Simulation summary

intermetallic Sr4Pt2Zn3 (C2/m) / r²SCAN / lightness (L*) 80 / color coordinate a* -2 / CIELAB yellow-blue coordinate b* 10 / CIELAB chroma C* 10
Y6IrGe2 (yttrium iridium germanide) (P-62m) / r²SCAN / plasma frequency ωp 1.92 eV / Fermi velocity vF (rms) 2.47 ×10⁵ m/s / figure of merit ρ0λ 36.0 ×10⁻¹⁶ Ω m² / ħω_p,min 1.67 eV / ωp,max 2.35 eV / resistivity–mean free path product along the best axis 25.4 ×10⁻¹⁶ Ω m²
C12H14I2N2 (P21/c) / r2SCAN+rVV10 / electron effective mass mn* (density of states) 13 m₀ / Nc at 300 K 1.2e+21 cm⁻³ / gap to the next-higher conduction band 0.00 eV / hole mass 5.1 m₀ / valence-band density-of-states effective mass 6.6 m₀ / effective density of states in the valence band at 300 K 4.2e+20 cm⁻³
EuNiGe (P21/c) / r²SCAN / avg. Bader vol. (Eu) 20.5 Å³ / avg. Bader vol. (Ni) 17.0 Å³ / avg. Bader vol. (Ge) 23.3 Å³
Eu2Pt2In (C2/c) / r²SCAN / stiffness coefficient c46 1.6 GPa
Ag1 As4 Bi6 O20 (P-1) / r²SCAN / stiffness coefficient c44 51.5 GPa / stiffness coefficient c55 35.6 GPa / stiffness coefficient c66 23.3 GPa / stiffness coefficient c14 5.6 GPa / stiffness coefficient c15 -13.3 GPa / stiffness coefficient c16 -6.2 GPa
intermetallic ScCoNiGa (F-43m) / r2SCAN with spin–orbit coupling / μ_orb of Co (spins ∥ c) 0.048 μB / μ_orb of Ni (spins ∥ c) 0.018 μB / mL(Co) with spins along the a direction 0.050 μB / mL(Ni) with spins along the a direction 0.008 μB
YSnSi (yttrium tin silicide) (Cmcm) / r²SCAN / shortest Si–Si distance 2.45 Å / shortest Sn–Sn distance 2.91 Å / Y–Si nearest-neighbor distance 3.02 Å
Mo1 O5 P1 (Cc) / r2SCAN+U / E(VB) − E(VB−1) in the spin channel of the valence-band maximum 0.00 eV
Ag2MnSnCl6 (silver manganese tin chloride) (R-3) / r2SCAN+U+rVV10 / average QTAIM charge of Ag 0.61 e / average QTAIM charge of Mn 1.46 e / average QTAIM charge of Sn 1.36 e / average QTAIM charge of Cl -0.68 e
C13H13N3O6 (P-1) / r2SCAN+rVV10 / effective mass of holes at an angle of 20° to [1−10] 12 m₀ / effective mass of holes at an angle of 19° to [110] 33 m₀
intermetallic Ca4MgZnGa2 (R-3m) / r²SCAN / plasma frequency ωp 4.11 eV / Fermi velocity vF (rms) 6.24 ×10⁵ m/s / figure of merit ρ0λ 18.7 ×10⁻¹⁶ Ω m² / ħω_p,min 4.09 eV / ωp,max 4.15 eV / resistivity–mean free path product along the best axis 18.1 ×10⁻¹⁶ Ω m²